wurtzite ZnSe in P63mc, -2% biaxial strain in the (0001) plane by PBE (remark: doubtful) => static permittivity 10; vs lab value: unstrained ZnSe (F-43m): static permittivity = 9.2 (300 K)
ordered GaP0.5As0.5 in P-4m2, #115, [110], [001] shear strain component = +2.25% by PBE (remark: doubtful) => static permittivity 15
rutile MgF2 in P42/mnm, #136, -2.4% equibiaxial strain in (001) by PBEsol => static permittivity 5; vs lab value: unstrained MgF2 (tetragonal, P42/mnm): static permittivity = 5.165 (at 32.9 GHz)
Ga3P2As in P3m1, #156 by r²SCAN+D3(BJ) => static permittivity 12
BiF5 in I4/m, #87 by r²SCAN+D3(BJ) => static permittivity 7
ordered Hf0.75Ti0.25O2 in P-42m, #111, in the Hf3ZrO8 lattice by PBEsol => static permittivity 33
rock salt BaS by LDA => static permittivity 14; vs lab value: static permittivity = 11.3
ordered AlSe0.5S0.5 in P-6m2, #187 by PBE+D3(BJ) => static permittivity 8
ordered Mg0.5Zn0.5O in R-3m, #166, ε_[11-20] = +1.5%, uniaxial by PBEsol => static permittivity 17
ordered NaBr0.75Cl0.25 in Pm-3m, #221, pressure: 1 GPa by PBEsol => static permittivity 6
rhombohedral KNbO3 in R3m, #160, pressure: 6 GPa by PBEsol => static permittivity 81; vs lab value: KNbO3 (Amm2) at ambient pressure: static permittivity = 700 (293 K, approximate value)
Ga5AlP6 in C222, +2.4% biaxial strain in the (001) plane, other dimensions held by r2SCAN => static permittivity 12
alpha-Al2O3 by PBE => static permittivity 11; vs lab value: static permittivity = 9.4 (96% alumina ceramic)
ScInGaN3 in Imm2, #44, -1.2% equibiaxial strain in (001) by PBEsol => static permittivity 12
ordered Ge0.5Si0.5O2 in Cmmm, #65, [001], [010] shear strain component = +3% by PBE => static permittivity 14
zinc blende ZnS, +1.5% axial strain along [111] at fixed cross-section by PBEsol => static permittivity 9; vs lab value: unstrained ZnS (zincblende, F-43m): static permittivity = 8.1